{"compound": "trigonal In2Ga2Se3Te", "space_group": "P3m1, #156", "system": "neutral Se on the Te site, 32-atom cell", "method": "PBE+D3(BJ)", "average outward displacement of the defect's nearest neighbors [Å]": -0.036, "largest atomic shift in the host crystal [Å]": 0.037}
{"compound": "trigonal Nb2WCN2", "space_group": "P3m1, #156", "system": "neutral vacant N site (next to 6 Nb), 24-atom cell", "method": "PBEsol", "average outward displacement of the defect's nearest neighbors [Å]": 0.016, "largest atomic shift in the host crystal [Å]": 0.017}
{"compound": "orthorhombic MnFe2Al", "space_group": "Immm, #71", "system": "neutral vacant Al site, under +0.75% of biaxial strain in the (100) plane ({110} on the underlying cubic axes), 32-atom cell", "method": "PBEsol", "average outward displacement of the defect's nearest neighbors [Å]": -0.099, "largest atomic shift in the host crystal [Å]": 0.105}
{"compound": "rhombohedral CdHfO3", "space_group": "R3c, #161", "system": "neutral vacant Cd site, 70-atom cell", "method": "PBEsol", "average outward displacement of the defect's nearest neighbors [Å]": 0.174, "largest atomic shift in the host crystal [Å]": 0.182}
{"compound": "Ga2PSb", "space_group": "P3m1", "system": "neutral Ga vacancy (next to 3 P and 1 Sb), 36-atom cell", "method": "PBEsol", "average outward displacement of the defect's nearest neighbors [Å]": -0.188, "largest atomic shift in the host crystal [Å]": 0.520}
{"compound": "MgCdTe2", "space_group": "R3m", "system": "neutral Cd-on-Te antisite (next to 3 Cd and 1 Mg), under -2% of biaxial strain in the (0001) plane ({111} on the underlying cubic axes), 28-atom cell", "method": "PBEsol", "average outward displacement of the defect's nearest neighbors [Å]": -0.173, "largest atomic shift in the host crystal [Å]": 0.808}
{"compound": "WMoSe2Te2", "space_group": "P3m1", "system": "neutral Te-on-Se antisite (next to 3 Mo), 24-atom cell", "method": "PBE+D3(BJ)", "average outward displacement of the defect's nearest neighbors [Å]": 0.051, "largest atomic shift in the host crystal [Å]": 0.051}
{"compound": "GeCSi10", "space_group": "P1", "system": "neutral C vacancy, 48-atom cell", "method": "PBE", "average outward displacement of the defect's nearest neighbors [Å]": 0.046, "largest atomic shift in the host crystal [Å]": 0.287}